Computed values

monoclinic Mg2Pd2In3 in C2/m by r2SCAN meta-GGA => lattice constant a 9.721 Å, lattice constant b 4.354 Å, lattice constant c 7.111 Å, density 7.082 g/cm³, mean distance to the nearest neighbour 2.732 Å, β of the conventional cell 109.3 °
triclinic Al2Ga2PAs2Sb in P1 by r2SCAN meta-GGA => electron effective mass 0.17 m_e
Y4ScSe4 in I4/m, (110) surface, 6.2 Å film by vdW-DF-cx => theoretical band gap 0.00 eV
Rb4IrO4 in I4/m, (100) surface, 16.3 Å film by HSE06 hybrid DFT (remark: not the ground state) => largest spin moment on one atom 1.440 μB